With DFT-PBEsol, we obtain for Ir substituting for Pt in L10 NiPt [P4/mmm] (1 in 16) a ΔE$_{sub}$ of 0.42 eV.
With optPBE-vdW, we obtain for substitutional Se on the S site (SeS) (site 1 of 4) in WSnS$_{2}$Te$_{2}$ [P1] (1/8 substitution) a ΔE$_{sub}$ of 0.42 eV.
With OFR2, we obtain for substitutional Hg on the In site (HgIn) in intermetallic AuAg$_{2}$In [I$\bar{4}$m2] (1/8 substitution) (remark: doubtful: it includes the strain energy of another functional's geometry) a ΔE$_{sub}$ of 0.37 eV.
Calculations on Ni substituting for Cu (next to 4 Al and 8 Cu) in Cu5Al4 [I4/mmm] (1 in 15) with DFT-r2SCAN yield a ΔE$_{sub}$ of -0.72 eV.
With DFT-PBEsol, we obtain for a substitutional Mg atom (MgAg) (site 1 of 2) in 4H-silver [P6$_{3}$/mmc] (1/48 substitution) a ΔE$_{sub}$ of -0.67 eV.
With rSCAN, we obtain for Cl substituting for Te (3-fold site) in AsTe2 [C2/m] (1 in 24) (remark: doubtful: it includes the strain energy of another functional's geometry) a ΔE$_{sub}$ of -1.15 eV.
Calculations on substitutional Li on the Mg site (LiMg) (6-fold site) in Mg$_{2}$PdO$_{4}$ (magnesium palladium oxide) [Imma] (1/16 substitution) with DFT-PBEsol yield a ΔE$_{sub}$ of 3.27 eV.
Calculations on substitutional P on the Se site (PSe) (next to 6 Pb) in Pb$_{3}$SnS$_{2}$Se$_{2}$ [Pmm2] (1/8 substitution) with DFT (LDA) yield a ΔE$_{sub}$ of 1.45 eV.
With DFT-PBEsol, we obtain for substitutional Br on the Se site (BrSe) (site 2 of 2) in Pb$_{6}$SSe$_{2}$Te$_{3}$ [P3m1] (1/8 substitution) (remark: doubtful) a ΔE$_{sub}$ of -0.30 eV.
With DFT-r2SCAN, we obtain for Se substituting for Ge in MgGeAs2 [I-42d] (1 in 8) a ΔE$_{sub}$ of 1.99 eV.
With DFT (LDA), we obtain for substitutional Co on the Ni site (CoNi) in intermetallic Sc$_{3}$Ni$_{2}$Ga [P4/mmm] (1/8 substitution) (remark: doubtful: it includes the strain energy of another functional's geometry) a ΔE$_{sub}$ of 0.24 eV.
Calculations on La substituting for Sr in SrPt4P6 [C2/c] (1 in 4) with DFT-HSE06 yield a ΔE$_{sub}$ of -0.31 eV.